Simulation summary

When a (110)-oriented RuNiCu3 surface (I4mm, tetragonal) (5.3 Å film) is calculated with PBEsol, the surface energy is 2.27 J/m².
We ran PET-OMAD-S (machine-learned potential) on the (100) surface of TaWGe2Si2 (C2/m) (8.2 Å film) and found that its surface energy is 1.79 J/m².
We ran MACE-MPA-0 (machine-learned potential) on a (100)-oriented ThFe2CSi surface (Cmcm, orthorhombic) (7.7 Å film) and found that its surface energy is 1.81 J/m².
We ran LDA on a (110)-oriented beta-NiAl surface (6.1 Å film) (remark: doubtful: it includes the strain energy of another functional's geometry) and found that its surface energy is 2.11 J/m².
When a (100)-oriented LiSc2Ga2 surface (P4/mbm, tetragonal) (13.7 Å film) is calculated with PET-MAD-S 1.6 (machine-learned potential), the surface energy is 1.45 J/m².
We ran EAM (force field) on a (010)-oriented CoPtNi surface (Imm2, orthorhombic) (7.2 Å film) and found that its surface energy is 2.40 J/m².
When a (001)-oriented eta-AuSn4 surface (Ccce, orthorhombic) (12.9 Å film) is calculated with r2SCAN (remark: doubtful: it includes the strain energy of another functional's geometry), the surface energy is 0.48 J/m².
When a (001)-oriented Sc2AlN3 surface (Immm, orthorhombic) (9.2 Å film) is calculated with PBE, the surface energy is 2.50 J/m².
We ran LDA on a (110)-oriented fcc Rh surface (4.0 Å film) (remark: doubtful: it includes the strain energy of another functional's geometry) and found that its surface energy is 2.96 J/m².
When the (110) surface of Fe3CoB2 (Fmm2) (7.0 Å film) is calculated with PET-OMat-S (machine-learned potential), the surface energy is 2.69 J/m².
When the (11-20) surface of Al3As2Sb (P3m1) (10.3 Å film) is calculated with r²SCAN+rVV10 (remark: doubtful: it includes the strain energy of another functional's geometry), the surface energy is 0.82 J/m².
When the (100) surface of Ga2Al3P2As3 (Imm2) (7.9 Å film) is calculated with PBE+D3 (remark: doubtful: it includes the strain energy of another functional's geometry), the surface energy is 0.94 J/m².
When a (110)-oriented ZrTi2N2O surface (I4mm, tetragonal) (6.6 Å film) is calculated with PBEsol, the surface energy is 1.28 J/m².
We ran PBE+rVV10L on a (100)-oriented TiAl3-type VPd3 surface (7.6 Å film) (remark: doubtful: it includes the strain energy of another functional's geometry) and found that its surface energy is 2.19 J/m².
When a (010)-oriented SrLaPd4As4 surface (C2/m, monoclinic) (8.6 Å film) is calculated with PBE (remark: doubtful: it includes the strain energy of another functional's geometry), the surface energy is 0.92 J/m².
When a (010)-oriented VTaSe4 surface (Cmmm, orthorhombic) (8.9 Å film) is calculated with PBEsol (remark: doubtful: it includes the strain energy of another functional's geometry), the surface energy is 0.31 J/m².